monoclinic ZrO₂ (space group P2₁/c, monoclinic), complex of a Ca-for-Zr substitution and a Hf-for-Zr substitution / PBE0 / binding energy (positive if they attract) (Ca_Zr(-2) + Hf_Zr(0) → Ca_Zr–Hf_Zr(-2)): 0.02 eV
zinc-blende GaAs (space group F-43m, cubic), complex of a Mg-for-Ga substitution and a Se-for-As substitution / HSE06 / binding energy (positive if they attract) (Fermi level at the valence band's top): 0.68 eV / binding energy (positive if they attract) (Fermi level at mid-gap): 0.68 eV / binding energy (positive if they attract) (Fermi level at the conduction band's bottom): 0.68 eV / binding energy (positive if they attract) (between neutral defects): 2.02 eV